Calculated properties

DFT (PBEsol) predicts that monoclinic V₂NbWC₃ (#8) has a density of states within about 0.4 eV of the Fermi level of 0.531 states/eV per atom. DFT (PBEsol) predicts that iridium replacing zirconium (Ir_Zr) in tetragonal zirconium monosulfide (#129) (1/16 substitution) has a density of states within about 0.4 eV of the Fermi level of 0.539 states/eV per atom. r2SCAN meta-GGA gives zirconium replacing scandium (Zr_Sc) in tetragonal Cu₂ScSi₂ (#139) (1/5 substitution) a density of states within about 0.4 eV of the Fermi level of 0.229 states/eV per atom. r2SCAN meta-GGA gives a neutral cobalt antisite on the lanthanum site (Co_La) in tetragonal CoRh₂LaB (#123) (supercell of 30 atoms) a density of states within about 0.4 eV of the Fermi level of 0.458 states/eV per atom, a spin polarisation near the Fermi level of -58.37 %, a net spin moment of the cell of 9.478 μB and a largest spin moment on one atom of 2.382 μB.